DFT results

- CsBe4P3 (P4/mmm), +2% uniaxial strain parallel to [100]: LAK volume per atom 17.6 Å^3/atom